Computed values

PtI2 (space group Pnnm), temperature: 300, doping: 18 by scattering in proportion to the density of states in r2SCAN → thermoelectric power at an electron density of 10¹⁸ cm⁻³ and 300 K for a relaxation time inversely proportional to the density of states -683 uV/K, Seebeck coefficient at room temperature and a hole concentration of 10¹⁸ cm⁻³ with a scattering rate proportional to the density of states 582 uV/K
SbAsTe3 (space group P-3m1, No. 164), temperature: 300, doping: 18 by scattering in proportion to the density of states in r2SCAN → thermoelectric power at an electron density of 10¹⁸ cm⁻³ and 300 K for a relaxation time inversely proportional to the density of states -374 uV/K, Seebeck coefficient at room temperature and a hole concentration of 10¹⁸ cm⁻³ with a scattering rate proportional to the density of states 303 uV/K